Calculated properties

Calculations on WIrNi4 [F-43m] (-1.5% biaxial strain in the (001) plane) with LAK yield a DOS within ~0.2 eV of EF of 1.002 states/eV per atom.
With SCAN, we obtain for Ga3As2Sb [P-3m1] (on the lattice of In3As2Sb) a DOS within ~0.2 eV of EF of 0.494 states/eV per atom.
Experimentally, unstrained Fe (Im-3m) has a magnetic anisotropy constant of 0.048 MJ/m³ (298 K). Experimentally, unstrained Fe (α, Im-3m) has an ordered moment of 2.175 μB (for Fe, 300 K, spin moment). Calculations on bcc iron (-2.4% axial strain in the [111] direction) with DFT (PBEsol) yield a DOS within ~0.2 eV of EF of 0.942 states/eV per atom, an average vF of 4.218 10⁵ m/s, a DOS spin polarization near EF of 42.51 %, a maximum spin magnetic moment on a single atom of 2.061 μ_B, a magnetocrystalline anisotropy energy (MAE, easy axis positive) of -0.010 meV/atom and a MAE density (easy axis if positive) of -0.145 MJ/m³.
Calculations on Ti2GeN [P6_3/mmc] (+6.75% shear, axes [0001] and [1-100]) with DFT (PBEsol) yield a DOS within ~0.2 eV of EF of 0.520 states/eV per atom, an E_strained − E_unstrained of 23.43 meV/atom and a shear stress of 8.885 GPa.
Calculations on Fe6BSi2 [P-62m] with DFT (LDA) yield a DOS within ~0.2 eV of EF of 0.766 states/eV per atom, a DOS spin polarization near EF of -38.11 % and a maximum spin magnetic moment on a single atom of 2.089 μ_B.
With WC, we obtain for titanium zirconium oxide (Ti2Zr2O) [P4/mmm] ((110) in-plane biaxial strain of +0.8%) a DOS within ~0.2 eV of EF of 1.107 states/eV per atom.
With WC, we obtain for Ti2CrRu [Fm-3m] a DOS within ~0.2 eV of EF of 1.008 states/eV per atom, an average vF of 3.415 10⁵ m/s, a DOS spin polarization near EF of -71.27 % and a maximum spin magnetic moment on a single atom of 1.738 μ_B.
With SCAN, we obtain for MgCuPI [Pmm2] a DOS within ~0.2 eV of EF of 0.455 states/eV per atom and an average vF of 3.318 10⁵ m/s.